SrPd2In (Pmma) (-2% biaxial strain in the (001) plane) was studied in vdW-DF-cx, where its theoretical Eg equals 0.00 eV.
Within r2SCAN meta-GGA, Ag2CeN2 (#164) ((0001)-plane biaxial strain: +2.4%) is found to have a total energy per atom referenced to zero strain of 9.663 meV atom⁻¹ and an average in-plane stress (σxx + σyy)/2 (tensile > 0) of 4.430 GPa.